Simulation summary

Compound & Case & Theory & Remark & ⁷¹Ga quadrupole coupling C_Q (eQV_zz/h) [MHz] \\
\hline
amorphous gallium zinc oxide with an atomic Ga:Zn ratio of 5:1 & Ga atom (bonded to 4 O; 3.21 Å from the defect) at an O vacancy holding one H (charge -1; as H on metal; the missing O was bonded to 3 Ga; nearest metals Ga at 1.5 Å, Ga at 1.5 Å, Ga at 1.8 Å, Ga at 3.3 Å and Ga at 3.5 Å) & LAK on r2SCAN geometries & such values missed their lab check; a learned potential made the glass; metals trap two of the electrons & 13.1 \\